crystal & system & theory & remark & IS energy referenced to the separated reactants, neutral dangling bond and gas-phase NH3 [eV] & transition-state energy relative to the isolated neutral dangling bond and gas-phase NH3 [eV] & formation energy of the final state from the neutral dangling bond and gas-phase NH3 [eV] \\
\hline
•Si≡(Ge,O,Si) dangling bond near the interface of the HfO2/SiO2/Si0.5Ge0.5(001) stack with the Si0.5Ge0.5 strained to Si & 0.7 Å into the Si0.5Ge0.5 from interface 1, the upper (001) face of Si0.5Ge0.5 against SiO2, total charge 0, reaction: Si• + NH3 → Si-NH2 + H & RPBE & one path at one site in one model; the released atom ends up bonded, not free; not checked against measurements & -1.26 & 1.66 & 0.16 \\